Simulation summary

1. Fm-3m Al(100) on top of P-3m1 BaMg₂P₂(10-11), coincidence cell 3: r²SCAN+rVV10 (remark: this method failed a lab check: work of separation) work of separation 0.807 J/m²
2. single-layer Sb₂Te₃ contacted by Ir(111): r²SCAN+rVV10 unrelaxed work of separation 1.87 J/m², spacing 2.29 Å, work function of the contact 5.56 eV, change of vacuum level on adding the sheet -1.05 eV